Calculations on the recoil ejection of Cl from the surface of clean Ge(100)-p(2×2) buckled-dimer surface after addition of 0.8 HCl per nm² (Cl knocked outward at 0° to the surface normal, no atom higher, 1 Cl-Ge bond to the substrate, 1.28 nm² supercell at 0 K) with r2SCAN meta-GGA (remark: Bader's method divides the host's own bonds unreliably) yield an average net atomic charge (Bader) per Ge atom bonded to it before the recoil is applied of 0.45 e.